Simulation summary

Formula, Symmetry, Functional, Result
SrCa3O4, Pm-3m, r²SCAN, mean on-site interatomic force constant (IFC) for Sr 188 N/m; mean on-site interatomic force constant (IFC) for Ca 125 N/m; mean on-site interatomic force constant (IFC) for O 110 N/m
AgHgSI, P2_12_12_1, r²SCAN+rVV10, mean on-site interatomic force constant (IFC) for Ag 40 N/m; mean on-site interatomic force constant (IFC) for Hg 125 N/m; mean on-site interatomic force constant (IFC) for S 148 N/m; mean on-site interatomic force constant (IFC) for I 48 N/m
MgZnSe2, Pmn2_1, r²SCAN+rVV10, mean on-site interatomic force constant (IFC) for Mg 104 N/m; mean on-site interatomic force constant (IFC) for Zn 97 N/m; mean on-site interatomic force constant (IFC) for Se 127 N/m
MgTe, P42/mnm, r²SCAN+rVV10, mean on-site interatomic force constant (IFC) for Mg 79 N/m; mean on-site interatomic force constant (IFC) for Te 92 N/m
RbIn3S5, P2/m, r²SCAN+rVV10, mean on-site interatomic force constant (IFC) for Rb 22 N/m; mean on-site interatomic force constant (IFC) for In 137 N/m; mean on-site interatomic force constant (IFC) for S 111 N/m
AgCuCdSiSe4, I-4, r²SCAN, mean on-site interatomic force constant (IFC) for Ag 53 N/m; mean on-site interatomic force constant (IFC) for Cu 61 N/m; mean on-site interatomic force constant (IFC) for Cd 73 N/m; mean on-site interatomic force constant (IFC) for Si 217 N/m; mean on-site interatomic force constant (IFC) for Se 135 N/m
ScNbSi2O8, I-4m2, r²SCAN, mean on-site interatomic force constant (IFC) for Sc 261 N/m; mean on-site interatomic force constant (IFC) for Nb 458 N/m; mean on-site interatomic force constant (IFC) for Si 729 N/m; mean on-site interatomic force constant (IFC) for O 320 N/m
CaV2O(PO4)2, Pnma, r²SCAN+U, mean on-site interatomic force constant (IFC) for Ca 108 N/m; mean on-site interatomic force constant (IFC) for V 326 N/m; mean on-site interatomic force constant (IFC) for P 1023 N/m; mean on-site interatomic force constant (IFC) for O 338 N/m
Si-wadeite (K2Si4O9), -, r²SCAN, mean on-site interatomic force constant (IFC) for K 40 N/m; mean on-site interatomic force constant (IFC) for Si 692 N/m; mean on-site interatomic force constant (IFC) for O 364 N/m
SrBi2O6, P-31m, r²SCAN, mean on-site interatomic force constant (IFC) for Sr 87 N/m; mean on-site interatomic force constant (IFC) for Bi 463 N/m; mean on-site interatomic force constant (IFC) for O 174 N/m
Cu2NiO2, C2/c, r²SCAN+U, mean on-site interatomic force constant (IFC) for Cu 170 N/m; mean on-site interatomic force constant (IFC) for Ni 199 N/m; mean on-site interatomic force constant (IFC) for O 239 N/m
Y2(CN2)3, C2/m, r²SCAN, mean on-site interatomic force constant (IFC) for Y 195 N/m; mean on-site interatomic force constant (IFC) for C 891 N/m; mean on-site interatomic force constant (IFC) for N 510 N/m
spinel Er2MgSe4, -, r²SCAN+rVV10, mean on-site interatomic force constant (IFC) for Er 132 N/m; mean on-site interatomic force constant (IFC) for Mg 82 N/m; mean on-site interatomic force constant (IFC) for Se 105 N/m
calcite-type FeBO3, R-3c, r²SCAN+U, mean on-site interatomic force constant (IFC) for Fe 233 N/m; mean on-site interatomic force constant (IFC) for B 598 N/m; mean on-site interatomic force constant (IFC) for O 335 N/m
BaMnAlF7, C2/c, r²SCAN+U, mean on-site interatomic force constant (IFC) for Ba 94 N/m; mean on-site interatomic force constant (IFC) for Mn 151 N/m; mean on-site interatomic force constant (IFC) for Al 401 N/m; mean on-site interatomic force constant (IFC) for F 126 N/m
Na5Ho4Si4O16F, I-4, r²SCAN, mean on-site interatomic force constant (IFC) for Na 48 N/m; mean on-site interatomic force constant (IFC) for Ho 256 N/m; mean on-site interatomic force constant (IFC) for Si 764 N/m; mean on-site interatomic force constant (IFC) for O 281 N/m; mean on-site interatomic force constant (IFC) for F 90 N/m